Simulation summary

Y2Te2S (P-4m2) was studied in r2SCAN+rVV10, where its average volume per atom equals 28.0 A^3/atom.
BaMgMoO5 (#2) was studied in r2SCAN, where its average volume per atom equals 16.4 A^3/atom.
Within r2SCAN, ThFe3Ni2 (#191) is found to have an average volume per atom of 14.8 A^3/atom.
Within r2SCAN, ordered Ga0.6Al0.4N (#186) is found to have an average volume per atom of 11.0 A^3/atom.